Q: What does HSE06 hybrid DFT give for Ni12In6TaTe12 (P2_1/m)?
A: The theoretical E_gap is 0.00 eV.

Q: What does r2SCAN meta-GGA give for CsK2Bi2Ta3O12 (C2/m)?
A: The theoretical E_gap is 3.64 eV.

Q: What does r2SCAN meta-GGA give for Ta6B4C5 (C2/m) (no spin)?
A: The theoretical E_gap is 0.00 eV.

Q: What does HSE06 hybrid DFT give for SnGeO2F4 (P-1)?
A: The theoretical E_gap is 4.16 eV.

Task: estimate the r2SCAN meta-GGA result for BaNi5Ga3 (P4/mmm).
Answer: theoretical E_gap 0.00 eV

Q: What does HSE06 hybrid DFT give for GaMoO4 (C2/m)?
A: The theoretical E_gap is 2.55 eV.

Q: What does r²SCAN+D4 give for Hf2ZrSe6 (P-3m1)?
A: The theoretical E_gap is 0.67 eV.

Q: What does r²SCAN+rVV10 give for Cs2AgNbTe4 (Fddd)?
A: The theoretical E_gap is 1.46 eV.

Q: What does r²SCAN+rVV10 give for LiMgRhSn (F-43m)?
A: The theoretical E_gap is 0.00 eV.

Task: estimate the HSE06 hybrid DFT result for Ca3Ni2GeSi3O15 (C2/c).
Answer: theoretical E_gap 1.81 eV

Q: What does HSE06 hybrid DFT give for Ba4NbBi4 (P4_2/nmc)?
A: The theoretical E_gap is 0.18 eV.

Q: What does r²SCAN+rVV10 give for BaZrSeS2 (Pnma)?
A: The theoretical E_gap is 1.10 eV.